With PBEsol, we obtain for the Pd_Ge defect in Fe13Ge3 in Pm-3m (substitution level 1/6) a mean density of states in a window of roughly ±0.4 eV centred on E_F of 0.974 states/eV per atom, a degree of spin polarisation around E_F of -14.08 %, a total magnetization of the cell of 53.38 Bohr magnetons and a largest local spin magnetic moment μ_spin of 2.471 Bohr magnetons.
Calculations on the (10-10) surface of Mg6MnGa2 in P-62m (20.8 Å film) with PBEsol+DMFT (remark: not the ground state) yield a largest long-lived d-shell local moment in the paramagnetic state of 3.519 Bohr magnetons and a highest instantaneous on-site magnetic moment of the d electrons of 3.622 Bohr magnetons.
Calculations on GaAu4Hf (100) in Cmmm (film thickness 4.9 Å) with r²SCAN+SOC yield a vacuum work function of 4.8 eV.
With r²SCAN, we obtain for the Bi_Te defect in TiCu4Te4 in I-42m (substitution level 1/16) a ΔE_sub of 1.7 eV.
With r²SCAN+rVV10, we obtain for AlAg3 (11-20) in R-3m (film thickness 7.2 Å) a mean density of states in a window of roughly ±0.2 eV centred on E_F of 0.254 states/eV per atom.
Calculations on InZr2 (10-10) in P63/mmc (film thickness 8.7 Å) with r²SCAN yield a vacuum work function of 3.8 eV.
Calculations on the V_C^{×} defect in Co2MnScC in P2/m (30-site supercell) with r²SCAN yield a mean density of states in a window of roughly ±0.4 eV centred on E_F of 0.614 states/eV per atom, a degree of spin polarisation around E_F of -6.01 %, a total magnetization of the cell of 27.53 Bohr magnetons and a largest local spin magnetic moment μ_spin of 3.041 Bohr magnetons.
With HSE06, we obtain for BeLiAs (11-20) in P63mc (film thickness 9.6 Å) a mean nearest-neighbour (NN) spacing of 2.320 Å, a film thickness measured between the outermost atomic centers of 7.837 Å and a minimum distance between any two atoms of 2.202 Å.
Calculations on the Ge_Ga defect in GaPt2Ti3 in P4/mmm (substitution level 1/4) with vdW-DF2 yield a mean density of states in a window of roughly ±0.4 eV centred on E_F of 0.960 states/eV per atom.
With r²SCAN, we obtain for In4Y3Sr in P4/mmm a mean density of states in a window of roughly ±0.4 eV centred on E_F of 0.538 states/eV per atom.
Calculations on In2STe2 (100) in Imm2 (film thickness 4.4 Å) with EV93 yield a valence band maximum below the vacuum level of 5.2 eV.
Calculations on CrUO4 in P21/c with r²SCAN yield a largest local spin magnetic moment μ_spin of 2.808 Bohr magnetons.
Calculations on a (110) surface slab of In3PtY4 (around 10 Å in thickness, indices relative to the ordered structure's axes, outermost Y exchanged for La) with PBEsol yield a mean nearest-neighbour (NN) spacing of 3.091 Å, a z_max − z_min of the atomic positions of 8.225 Å and a d_NN between a substituted site and the rest of the film of 3.032 Å.
Calculations on Sc2IrPt in Cmmm with PBEsol yield a mean density of states in a window of roughly ±0.4 eV centred on E_F of 0.530 states/eV per atom.
With AM05, we obtain for AlMg6O8 in Fm-3m a mean density of states in a window of roughly ±0.4 eV centred on E_F of 0.568 states/eV per atom.
With PBEsol, we obtain for ordered InP0.25Sb0.75 (11-20) in R3m (film thickness 4.5 Å) a computed E_gap of 1.2 eV.